Calculations on LaPtAl [P-62m] with r²SCAN yield an absorption of a small sphere in water (400 to 700 nm) of 18 μm²/μm³ and an absorption of a small sphere in water (700 to 1350 nm) of 5.8 μm²/μm³. Calculations on Mg2Pd8Te [Immm] with r²SCAN yield an absorption of a small sphere in water (400 to 700 nm) of 20 μm²/μm³ and an absorption of a small sphere in water (700 to 1350 nm) of 5.1 μm²/μm³.